KTlHfTiTe4 [P2/m]
functional: r²SCAN
net magnetic moment: 0.01 μB per atom